formula, symmetry, system, functional, remark, defect formation enthalpy ΔHf [eV]
Mg2YAu, F-43m, "neutral Y vacancy, 32-atom cell, from the pure elements", PET-OMat-S (machine-learned potential), -, -0.68
FePd9Ag2, P4/mmm, "neutral Fe-on-Ag antisite, 24-atom cell, from the pure elements", MACE-MPA-0 (machine-learned potential), -, -0.16
NaIn2BiI6, R3, "neutral missing indium atom (V_In) (site 1 of 2), 30-atom cell, from the pure elements", DFT (LDA), doubtful: it includes the strain energy of another functional's geometry, 1.63
Ba8Sr2Ca, P-1, "neutral missing strontium atom (V_Sr), 33-atom cell, from the pure elements", hybrid DFT (HSE06), doubtful: it includes the strain energy of another functional's geometry, 0.98
Ta2Si, Pnma, "neutral Ta vacancy (9-fold site), 24-atom cell, Si-rich", PET-MAD-S 1.6 (machine-learned potential), -, 2.80
Sn2GeSi, P-6m2, "neutral Li interstitial, 32-atom cell, from the pure elements", DFT (LDA), doubtful: it includes the strain energy of another functional's geometry, -0.38
LaRhSn5, P4/mmm, "neutral rhodium on the lanthanum site (Rh_La), 28-atom cell, from the pure elements", optB88-vdW, doubtful: it includes the strain energy of another functional's geometry, 2.21
ScAg2Sb, P4/mmm, "neutral antimony on the scandium site (Sb_Sc), 32-atom cell, from the pure elements", DFT (PBEsol), -, 3.33